Calculated properties

[DFT (PBE)] tetragonal Y₂Ti₅AlGe₂ (I4/mmm): theoretical density = 5.08 g/cm3, E_hull (compound itself excluded from the hull) = 25 meV/atom, atomisation energy per atom = 5.09 eV per atom, D(EF) = 1.34 per eV per atom
[DFT (PBE)] tetragonal CsSn₂Cl₅ (I4/mcm): theoretical density = 3.43 g/cm3, E_hull (compound itself excluded from the hull) = -7 meV/atom, atomisation energy per atom = 3.11 eV per atom
[DFT (PBE)] half-Heusler HfPdSn (F4̄3m): theoretical min. direct gap = 1.27 eV
[r²SCAN+rVV10] CaPt2Pb (P63/mmc): theoretical density = 12.66 g/cm3, atomisation energy per atom = 5.00 eV per atom, D(EF) = 0.48 per eV per atom
[r²SCAN+rVV10] orthorhombic K₂CuTaS₄ (Fddd): ΔHf = -1.2 eV per atom
[HSE06 hybrid DFT] trigonal Cs₂LiLaBi₂ (P3m1): theoretical band gap Eg = 0.0 eV
[r2SCAN meta-GGA] hexagonal NiMn₂Se₃ (P6₃/mcm): ΔHf = -0.7 eV per atom
[r2SCAN meta-GGA] cubic Pd₃Al (Pm3̄m): shear modulus of elasticity = 55 GPa, elastic modulus = 149 GPa
[r2SCAN meta-GGA] tetragonal LiFe₂Co₄Al (P4/mmm): magnetization M = 1.3 μB per atom
[r²SCAN+rVV10] tetragonal MnNiP (P4/mmm): largest atom-resolved magnetic moment = 3.66 μ_B, magnetization = 0.00 T, absolute spin polarisation at the Fermi level = 0.0 %, ferromagnetic stabilization energy relative to the lowest competing magnetic order = -84.3 meV per magnetic atom
[r²SCAN+U] monoclinic SrBeWO₅ (C2/c): magnetization M = 0.0 μB per atom
[r²SCAN+U] MnF3 (R-3): largest atom-resolved magnetic moment = 3.94 μ_B, magnetization = 0.87 T, ferromagnetic stabilization energy relative to the lowest competing magnetic order = 64 meV per magnetic atom [experimental value: MnF3 (monoclinic, C2/c): ordered moment = 4 μB (for Mn, neutron diffraction)]
[r²SCAN+rVV10] KVF3 (C2221): ΔHf = -3.1 eV per atom
[DFT (PBE)] orthorhombic Pt₃Si (Pnma): theoretical density = 16.78 g/cm3, E_hull (compound itself excluded from the hull) = 29 meV/atom, atomisation energy per atom = 5.80 eV per atom, D(EF) = 0.21 per eV per atom [experimental value: density = 17.19 g/cm³ (β, CFe3 type)]
[r²SCAN+U] Tl3MnF5 (P63/mcm): atomic volume = 18 Å³/atom
[r2SCAN meta-GGA] ScZrAsP (P4/mmm): B0 = 117 GPa